DFT results

1. C13H9NSe (space group P2_12_12_1, no. 19), at 1 GPa: DFT-LDA calculated direct band gap 2.242 eV
2. VSeTe (space group P-3m1, no. 164), on the lattice of MoSeTe: PBEsol+DMFT maximum long-time d-shell magnetic moment in the paramagnetic phase 0.763 μ_B, highest instantaneous on-site magnetic moment of the d electrons 2.007 μ_B, quasiparticle mass renormalisation 1.654